Relaxed structures from a DFT study of these cases:
- an O vacancy with added F near the interface of SiO2 on Si(001) (model 3)
- an O vacancy near the interface of SiO2 on Si(001) (model 3)

They can include metastable forms and reference structures, such as a clean host or a free molecule. Learned potentials proposed many of the starting structures, and made any amorphous part.

A periodic cell (FH6O68Si133, charge +1), relaxed in HSE06:
208
Lattice="10.8886 0 0 0 10.8886 0 0.5359 0.1607 30.0152" pbc="T T T"
O 2.834 8.201 0.206
O 8.334 2.732 0.303
Si 1.307 1.276 0.749
Si 4.404 4.123 0.695
Si 1.686 7.112 0.67
Si 3.941 9.327 0.688
Si 7.262 1.601 0.844
Si 7.475 7.392 0.811
Si 9.166 9.112 0.775
Si 9.461 3.78 0.895
Si 2.835 5.425 1.907
Si 2.833 0.035 2.025
Si 8.34 5.532 2.006
Si 0.102 8.217 2.008
Si 5.594 8.217 1.979
Si 5.677 2.786 2.112
Si 8.314 10.855 2.124
Si 0.06 2.601 2.216
Si 4.235 6.778 3.301
Si 4.231 1.393 3.368
Si 1.496 4.087 3.351
Si 6.99 4.186 3.433
Si 9.724 6.802 3.409
Si 1.457 9.574 3.388
Si 6.852 9.577 3.433
Si 9.635 1.267 3.556
Si 2.859 2.745 4.719
Si 2.855 8.159 4.661
Si 8.283 8.176 4.708
Si 5.538 0.046 4.786
Si 8.292 2.745 4.778
Si 0.167 5.435 4.755
Si 5.563 5.482 4.752
Si 0.144 10.849 4.849
Si 1.502 1.384 6.107
Si 6.913 1.401 6.124
Si 4.208 4.104 6.091
Si 9.68 4.083 6.11
Si 1.519 6.818 6.079
Si 6.931 6.838 6.096
Si 4.174 9.527 6.074
Si 9.625 9.499 6.129
Si 8.293 5.45 7.428
Si 11.012 8.144 7.44
Si 5.553 8.194 7.438
Si 2.834 10.889 7.444
Si 0.133 2.721 7.468
Si 5.553 2.752 7.46
Si 2.856 5.461 7.453
Si 8.277 10.903 7.457
Si 4.186 1.379 8.783
Si 9.642 1.367 8.821
Si 1.495 4.086 8.802
Si 6.934 4.104 8.799
Si 4.211 6.829 8.812
Si 9.655 6.789 8.79
Si 1.462 9.529 8.789
Si 6.897 9.556 8.805
Si 11.005 5.423 10.14
Si 8.27 8.157 10.105
Si 5.53 10.934 10.143
Si 2.851 2.728 10.159
Si 8.274 2.738 10.168
Si 5.582 5.462 10.15
Si 2.824 8.187 10.153
Si 11.002 10.878 10.158
Si 1.486 1.358 11.5
Si 6.865 1.405 11.513
Si 4.231 4.096 11.502
Si 9.651 4.089 11.523
Si 1.479 6.773 11.482
Si 6.942 6.815 11.508
Si 9.606 9.503 11.465
Si 4.164 9.59 11.495
Si 11.012 2.702 12.841
Si 2.876 5.444 12.842
Si 10.935 8.085 12.785
Si 5.551 8.22 12.775
Si 8.205 10.86 12.774
Si 5.55 2.781 12.937
Si 8.294 5.449 12.89
Si 2.819 10.922 12.913
Si 9.556 1.323 14.079
Si 4.233 6.888 14.143
Si 1.387 9.439 14.083
Si 1.524 4.053 14.174
Si 6.865 9.54 14.185
Si 4.18 1.424 14.308
Si 6.948 4.144 14.311
Si 9.64 6.79 14.279
Si 10.846 10.742 15.363
Si 11.076 5.389 15.535
Si 2.779 8.179 15.456
Si 8.339 2.685 15.562
Si 5.702 5.732 15.569
Si 8.24 8.215 15.557
Si 5.564 10.927 15.588
Si 3.001 2.956 15.681
O 1.052 0.814 16.113
Si 10.136 3.626 16.746
Si 4.138 4.619 16.781
Si 1.756 6.57 16.823
Si 3.974 9.677 16.764
Si 7.205 1.125 16.92
Si 9.354 9.756 16.871
Si 6.845 7.14 17.089
Si 0.831 1.977 17.211
O 2.342 2.574 17.191
O 2.96 5.599 17.369
O 8.299 10.901 17.423
H 3.099 10.582 17.556
O 4.885 3.945 18.096
H 9.85 4.016 18.144
O 1.039 7.22 18.132
Si 5.325 8.552 18.219
O 9.944 8.993 18.201
O 6.599 1.896 18.28
O 7.537 4.347 18.36
O 0.332 1.243 18.566
Si 6.268 3.412 18.664
Si 7.983 5.898 18.76
O 9.516 6.428 18.818
Si 10.582 7.668 18.878
O 6.028 9.746 19.128
O 4.538 7.576 19.29
Si 10.989 1.165 20.152
O 5.926 3.536 20.383
O 7.606 5.756 20.361
O 10.999 8.047 20.394
O 4.927 0.827 20.606
O 9.407 1.119 20.553
Si 5.764 10.288 20.625
O 0.755 10.665 20.69
O 0.789 2.482 20.762
O 3.382 2.93 20.927
Si 4.491 7.552 20.9
Si 4.823 2.324 21.181
Si 6.461 5.098 21.247
O 7.133 10.73 21.317
O 5.347 6.228 21.367
O 5.032 9.027 21.394
Si 10.985 9.342 21.363
O 1.689 4.867 21.473
O 3.013 7.24 21.466
Si 8.664 0.168 21.649
Si 1.914 3.258 21.595
O 9.432 9.647 21.694
Si 2.372 6.041 22.356
O 6.914 4.439 22.625
O 5.323 2.414 22.694
O 0.857 9.062 22.749
O 8.73 0.907 23.07
O 1.84 2.684 23.091
O 3.57 5.307 23.158
O 1.352 6.628 23.449
Si 6.21 3.381 23.664
F 7.577 7.152 23.827
H 2.094 3.206 23.859
Si 0.692 8.012 23.964
O 10.03 7.732 24.257
O 7.238 2.492 24.491
Si 8.157 1.153 24.55
O 5.298 4.198 24.689
Si 3.963 5.107 24.705
Si 8.669 7.295 24.961
O 7.285 10.755 25.013
O 2.73 4.263 25.331
O 1.389 8.57 25.287
O 4.203 6.533 25.385
O 9.402 1.451 25.517
O 8.807 5.841 25.646
O 5.603 8.77 25.8
H 2.828 10.576 25.821
O 8.176 8.449 25.98
Si 6.995 9.562 26.081
O 0.79 2.713 26.179
Si 2.178 9.41 26.429
Si 4.643 7.646 26.481
Si 2.052 3.6 26.647
Si 10.208 2.228 26.678
O 9.392 3.587 27.045
O 3.319 8.4 27.023
Si 9.013 5.164 27.107
O 3.15 2.656 27.343
O 5.318 4.175 27.472
O 6.946 10.241 27.538
O 1.646 4.798 27.631
O 5.448 6.839 27.633
O 1.135 9.92 27.557
O 5.371 1.473 27.8
O 10.205 6.012 27.816
O 10.407 1.155 27.873
O 7.633 5.33 27.91
Si 4.579 2.852 28.064
Si 6.055 5.442 28.188
Si 6.139 0.277 28.586
Si 0.62 5.518 28.645
Si 11.076 10.738 28.588
O 9.964 9.734 29.211
O 1.422 6.718 29.354
H 7.722 7.313 29.395
O 5.086 10.227 29.371
O 7.191 0.982 29.565
O 4.399 3.153 29.64
O 10.973 4.427 29.694
H 2.384 2.391 29.796
O 5.797 5.351 29.784
O 1.02 0.328 29.878

A periodic cell (FH6O68Si133, net moment 1 μB), relaxed in HSE06:
208
Lattice="10.8886 0 0 0 10.8886 0 0.5359 0.1607 30.0152" pbc="T T T"
O 2.841 8.214 0.221
O 8.349 2.753 0.314
Si 4.393 4.156 0.711
Si 1.692 7.13 0.691
Si 3.943 9.344 0.703
Si 1.307 1.284 0.755
Si 7.483 7.408 0.805
Si 9.171 9.138 0.763
Si 7.259 1.641 0.857
Si 9.488 3.785 0.911
Si 2.828 5.441 1.932
Si 2.832 0.046 2.036
Si 8.355 5.547 2
Si 0.102 8.241 2.013
Si 5.602 8.224 1.98
Si 5.679 2.822 2.125
Si 8.309 10.871 2.119
Si 0.065 2.595 2.238
Si 4.244 6.788 3.31
Si 4.237 1.407 3.369
Si 1.497 4.089 3.366
Si 7.005 4.206 3.44
Si 9.73 6.815 3.41
Si 1.461 9.584 3.4
Si 6.858 9.585 3.432
Si 9.632 1.265 3.566
Si 2.865 2.749 4.728
Si 2.86 8.165 4.668
Si 8.287 8.183 4.71
Si 5.541 0.052 4.784
Si 8.296 2.751 4.782
Si 0.167 5.441 4.76
Si 5.572 5.492 4.759
Si 0.145 10.852 4.859
Si 1.507 1.386 6.112
Si 6.918 1.401 6.123
Si 4.219 4.106 6.093
Si 9.685 4.085 6.114
Si 1.526 6.817 6.081
Si 6.938 6.844 6.102
Si 4.181 9.53 6.078
Si 9.63 9.497 6.134
Si 8.296 5.448 7.43
Si 11.017 8.139 7.44
Si 5.559 8.194 7.444
Si 2.839 10.888 7.446
Si 0.138 2.721 7.472
Si 5.56 2.749 7.459
Si 2.863 5.459 7.454
Si 8.282 10.901 7.457
Si 4.196 1.374 8.78
Si 9.648 1.359 8.822
Si 1.504 4.081 8.803
Si 6.941 4.095 8.798
Si 4.217 6.821 8.815
Si 9.661 6.782 8.79
Si 1.467 9.522 8.787
Si 6.907 9.553 8.807
Si 11.011 5.415 10.138
Si 8.277 8.147 10.105
Si 5.537 10.928 10.141
Si 2.861 2.719 10.156
Si 8.278 2.727 10.167
Si 5.586 5.445 10.15
Si 2.827 8.178 10.151
Si 11.008 10.867 10.156
Si 1.501 1.341 11.491
Si 6.87 1.394 11.516
Si 4.237 4.078 11.508
Si 9.662 4.074 11.515
Si 1.484 6.763 11.481
Si 6.947 6.798 11.499
Si 9.617 9.488 11.467
Si 4.171 9.58 11.487
Si 11.033 2.688 12.823
Si 2.879 5.433 12.839
Si 10.947 8.072 12.793
Si 5.548 8.198 12.759
Si 8.209 10.841 12.768
Si 5.549 2.755 12.947
Si 8.3 5.43 12.877
Si 2.829 10.905 12.91
Si 9.584 1.303 14.048
Si 4.231 6.878 14.14
Si 1.414 9.418 14.092
Si 1.538 4.032 14.168
Si 6.865 9.506 14.165
Si 4.182 1.385 14.326
Si 6.95 4.134 14.297
Si 9.644 6.765 14.271
Si 10.858 10.716 15.35
Si 8.353 2.659 15.507
Si 11.082 5.363 15.524
Si 2.792 8.157 15.488
Si 8.221 8.171 15.537
Si 5.7 5.726 15.551
Si 5.559 10.855 15.589
Si 3.013 2.942 15.688
O 1.043 0.788 16.126
Si 10.119 3.609 16.72
Si 7.227 1.086 16.839
Si 4.17 4.598 16.789
Si 1.756 6.532 16.835
Si 4.003 9.607 16.846
Si 9.357 9.703 16.827
Si 6.84 7.109 17.091
Si 0.814 1.969 17.205
O 2.325 2.567 17.18
O 2.977 5.577 17.36
O 8.317 10.861 17.357
H 3.105 10.557 17.556
O 4.954 3.942 18.05
O 6.622 1.868 18.131
H 9.812 4.007 18.105
O 1.017 7.151 18.145
O 9.94 8.929 18.147
Si 5.363 8.505 18.352
O 7.559 4.3 18.522
O 11.187 1.266 18.563
Si 6.273 3.325 18.731
Si 7.916 5.882 18.789
O 9.482 6.374 18.829
Si 10.545 7.608 18.871
O 6.018 9.762 19.204
O 4.707 7.521 19.492
Si 10.926 1.204 20.149
O 5.885 3.124 20.275
O 7.352 6.096 20.278
O 10.952 8.048 20.375
O 9.34 1.167 20.528
O 4.694 0.79 20.648
Si 5.658 10.385 20.664
O 0.667 10.688 20.675
O 0.711 2.521 20.763
O 3.302 2.966 20.936
Si 4.763 2.335 21.132
Si 4.554 7.666 21.107
Si 10.878 9.361 21.317
O 7.027 10.887 21.34
O 1.62 4.914 21.449
O 3.037 7.246 21.494
O 4.89 9.213 21.486
Si 8.586 0.213 21.612
Si 1.855 3.299 21.583
O 9.306 9.656 21.57
Si 7.036 6.027 21.867
O 5.558 6.717 21.942
Si 2.332 6.062 22.34
O 6.957 4.535 22.545
O 5.247 2.489 22.67
O 0.717 9.103 22.729
O 8.771 0.856 23.075
O 1.706 2.759 23.094
O 3.494 5.294 23.155
O 1.295 6.672 23.419
Si 6.214 3.472 23.521
H 2.118 3.226 23.823
Si 0.612 8.039 23.931
F 7.397 7.251 24.15
O 9.946 7.753 24.247
O 7.237 2.545 24.358
Si 8.138 1.216 24.505
O 5.354 4.285 24.626
Si 3.993 5.138 24.669
O 7.278 10.828 25.041
Si 8.657 7.379 25.1
O 4.219 6.583 25.337
O 1.31 8.597 25.262
O 2.798 4.284 25.368
O 9.362 1.541 25.506
H 2.77 10.603 25.747
O 8.844 5.922 25.757
O 5.643 8.818 25.836
O 8.248 8.575 26.108
Si 7.014 9.644 26.117
O 0.774 2.769 26.161
Si 4.645 7.686 26.441
Si 2.143 9.433 26.372
Si 2.035 3.652 26.638
Si 10.196 2.275 26.663
O 3.306 8.442 26.955
O 9.399 3.627 27.103
Si 8.991 5.192 27.191
O 3.075 2.698 27.415
O 5.252 4.21 27.483
O 1.135 9.941 27.538
O 1.586 4.869 27.587
O 5.412 6.87 27.622
O 6.937 10.321 27.573
O 10.409 1.179 27.843
O 5.311 1.508 27.817
O 7.58 5.326 27.941
O 10.139 6.038 27.975
Si 4.525 2.887 28.086
Si 6.001 5.474 28.188
Si 6.105 0.336 28.606
Si 11.08 10.768 28.562
Si 0.615 5.533 28.683
O 9.972 9.766 29.205
O 1.436 6.727 29.381
H 7.719 7.326 29.392
O 5.075 10.264 29.396
O 7.148 1.057 29.584
O 4.391 3.177 29.671
O 11.048 4.407 29.737
H 2.396 2.42 29.836
O 5.743 5.401 29.789
O 1.028 0.36 29.853

A periodic cell (FH6O68Si133, charge -1), relaxed in HSE06:
208
Lattice="10.8886 0 0 0 10.8886 0 0.5359 0.1607 30.0152" pbc="T T T"
O 2.834 8.181 0.171
O 8.328 2.699 0.277
Si 4.428 4.122 0.583
Si 1.681 7.088 0.611
Si 3.957 9.303 0.622
Si 1.296 1.255 0.704
Si 7.253 1.548 0.762
Si 7.478 7.362 0.798
Si 9.162 9.092 0.767
Si 9.445 3.76 0.861
Si 2.853 5.405 1.846
Si 2.839 0.012 1.971
Si 5.677 2.768 2.033
Si 8.338 5.505 2
Si 0.112 8.192 1.982
Si 5.595 8.199 1.954
Si 8.306 10.838 2.105
Si 0.06 2.587 2.182
Si 4.235 1.382 3.32
Si 1.51 4.074 3.314
Si 4.237 6.755 3.273
Si 6.982 4.147 3.403
Si 9.732 6.782 3.393
Si 1.471 9.554 3.359
Si 6.853 9.558 3.418
Si 9.639 1.253 3.531
Si 2.867 8.143 4.647
Si 2.869 2.731 4.694
Si 0.185 5.42 4.74
Si 5.569 5.46 4.732
Si 8.293 8.161 4.699
Si 5.541 0.04 4.765
Si 8.3 2.729 4.764
Si 0.157 10.836 4.826
Si 1.514 1.371 6.096
Si 6.925 1.387 6.117
Si 4.218 4.088 6.084
Si 9.693 4.069 6.101
Si 1.534 6.805 6.075
Si 6.942 6.817 6.09
Si 4.187 9.515 6.068
Si 9.641 9.488 6.122
Si 8.312 5.437 7.434
Si 0.142 8.137 7.443
Si 5.571 8.182 7.443
Si 2.849 10.881 7.447
Si 0.149 2.712 7.471
Si 5.574 2.745 7.462
Si 2.874 5.452 7.458
Si 8.296 10.895 7.459
Si 4.21 1.371 8.79
Si 9.66 1.358 8.837
Si 1.514 4.079 8.815
Si 6.955 4.092 8.818
Si 4.23 6.818 8.831
Si 9.677 6.781 8.802
Si 1.481 9.521 8.806
Si 6.921 9.547 8.816
Si 8.297 8.15 10.125
Si 2.882 2.725 10.174
Si 8.297 2.73 10.2
Si 11.036 5.424 10.165
Si 5.606 5.454 10.182
Si 2.848 8.183 10.182
Si 5.555 10.931 10.162
Si 11.024 10.873 10.185
Si 1.526 1.353 11.522
Si 4.254 4.086 11.545
Si 1.508 6.773 11.53
Si 6.969 6.818 11.541
Si 9.631 9.492 11.501
Si 4.197 9.589 11.528
Si 6.883 1.397 11.557
Si 9.682 4.091 11.551
Si 10.966 8.089 12.845
Si 5.585 8.227 12.822
Si 8.218 10.837 12.817
Si 11.069 2.713 12.86
Si 2.921 5.453 12.9
Si 8.329 5.458 12.927
Si 5.569 2.775 13
Si 2.859 10.927 12.955
Si 9.608 1.316 14.06
Si 1.442 9.439 14.139
Si 1.569 4.059 14.232
Si 4.292 6.896 14.216
Si 9.662 6.796 14.346
Si 6.888 9.525 14.271
Si 4.208 1.407 14.398
Si 6.973 4.172 14.352
Si 10.884 10.757 15.385
Si 8.39 2.679 15.517
Si 2.825 8.176 15.534
Si 11.109 5.391 15.593
Si 5.781 5.78 15.672
Si 8.246 8.186 15.664
Si 5.583 10.897 15.701
Si 3.044 2.977 15.768
O 1.051 0.885 16.114
Si 10.114 3.646 16.78
Si 7.277 1.169 16.925
Si 4.226 4.638 16.868
Si 1.791 6.566 16.905
Si 4.015 9.611 16.926
Si 9.401 9.761 16.897
O 2.333 2.605 17.249
Si 0.82 2.003 17.265
Si 6.925 7.133 17.315
O 3.019 5.614 17.422
O 8.358 10.922 17.418
H 3.089 10.556 17.608
O 5.051 4.028 18.123
H 9.679 4.056 18.125
O 6.791 2.047 18.205
O 1.068 7.212 18.206
O 10.006 8.998 18.207
Si 5.393 8.539 18.451
O 11.201 1.21 18.576
Si 6.341 3.444 18.893
O 7.58 4.494 18.936
O 9.567 6.473 18.999
Si 10.626 7.705 18.975
Si 7.997 6.051 19.244
O 5.99 9.862 19.234
O 4.861 7.535 19.635
Si 10.935 1.285 20.174
O 5.855 3.152 20.377
O 11.067 8.202 20.442
O 9.35 1.277 20.546
O 0.712 2.669 20.623
O 4.64 0.843 20.689
Si 5.649 10.475 20.706
O 7.738 6.34 20.812
O 0.69 10.831 20.828
O 3.276 3.016 21.02
Si 4.726 2.373 21.221
O 7.027 0.13 21.315
O 1.635 5.045 21.32
Si 4.657 7.728 21.253
Si 10.891 9.48 21.427
Si 1.8 3.433 21.536
O 9.299 9.763 21.549
Si 8.582 0.32 21.624
O 3.119 7.325 21.556
O 4.937 9.302 21.558
O 5.659 6.869 22.155
Si 2.32 6.137 22.31
Si 7.169 6.231 22.396
O 5.25 2.488 22.738
O 6.914 4.619 22.706
O 0.633 9.167 22.864
O 1.477 2.928 23.029
O 8.726 0.949 23.091
O 3.426 5.265 23.106
O 1.254 6.706 23.359
Si 6.168 3.513 23.612
H 1.869 3.347 23.8
O 9.714 7.567 23.906
Si 11.252 7.945 23.917
Si 8.044 1.227 24.525
O 7.205 2.602 24.451
Si 8.237 7.025 24.544
Si 3.849 5.097 24.644
O 5.178 4.209 24.68
O 7.085 10.874 24.943
F 6.687 6.492 25.002
O 2.625 4.232 25.293
O 3.977 6.542 25.321
O 0.942 8.392 25.366
O 7.989 8.46 25.449
O 8.941 5.794 25.469
H 2.492 10.391 25.511
O 9.269 1.447 25.562
O 5.402 8.849 25.77
Si 6.882 9.541 25.87
O 0.727 2.658 26.203
Si 1.915 9.293 26.297
Si 4.488 7.652 26.378
Si 2.002 3.555 26.613
Si 10.112 2.237 26.677
O 3.124 8.377 26.91
Si 8.987 5.216 26.95
O 9.343 3.617 27.05
O 3.137 2.629 27.297
O 5.33 4.133 27.406
O 6.95 10.155 27.403
O 1.043 9.948 27.509
O 1.612 4.739 27.632
O 5.263 6.83 27.564
O 7.586 5.457 27.736
O 5.377 1.427 27.757
O 10.165 6.012 27.778
O 10.309 1.177 27.903
Si 4.585 2.816 27.983
Si 6.011 5.472 28.04
Si 6.178 0.201 28.465
Si 0.573 5.508 28.588
Si 11.01 10.752 28.553
O 9.928 9.73 29.216
O 1.395 6.7 29.318
O 5.136 10.17 29.313
H 7.741 7.265 29.384
O 7.226 0.904 29.48
O 4.408 3.127 29.572
O 10.948 4.445 29.688
O 5.8 5.347 29.667
O 0.985 0.325 29.845
H 2.395 2.374 29.769
